| Compound | System | Method | Result |
|---|---|---|---|
| cubic KMnF₃ | Fe at the Mn position, 1 in 8 | DFT (PBEsol) | computed widest gap near the Fermi level 1.397 eV; computed gap between filled and empty levels 0.000 eV |
| D022 Pd₃In | - | DFT (PBE) | mean Fermi velocity 6.342 10⁵ m/s |